First-principles data

Formula; Case; Method; Remark; G_rel of the second TS (Si–Si bond rupture, 25 °C, zero at the isolated reactants) [kJ mol⁻¹]
Si-Si bond-breaking attack of OH⁻(aq) on the SiH2(SiH3)-SiH3 cluster model of silicon; etchant at 1 mol/L, no additional explicit waters, associative path; ωB97M-V/SMD//B3LYP-D4; "this method missed its lab check; no saddle was found, so a constrained structure stands in for it; with so few waters the separated reactants lie too high, so the etchant seems too reactive"; -5.2